Simulation summary

formula & space group & expt. & functional & result \\
\hline
diamond cubic elemental silicon & Fd-3m, cubic & smallest direct gap = 3.4 eV (diamond, approximate) & GW (G0W0 from PBEsol) & calculated lowest direct band-gap energy E_dir 3.173 eV \\
CdB4Ge & Pmmm, orthorhombic & - & PET-MAD-S 1.6 (machine-learned potential) & bulk modulus B0 128 GPa \\